hydroxylated (101) face of α-cristobalite SiO2 with 4.9 OH nm⁻² present as single silanols, gain peak (mostly the O-H stretch of hydrogen-bonded OH bonded to Si; the higher in wavenumber of 2 such) in the infrared difference spectrum (after less before, reacting groups only, field normal to the surface, 20 cm-1 line width) of the step Ge-O-H* + HfCl4 → Ge-O-HfCl3* + HCl (earlier: GeCl4 binds at O-H and loses Cl as HCl, then H2O replaces the grafted group's Cl with OH, releasing HCl (three times)), 1.6 nm² supercell by r2SCAN+rVV10 (remark: not checked against measurements; the product may have lower forms) -> IR intensity increase ΔI per cell, as one line of the same peak height 260 km/mol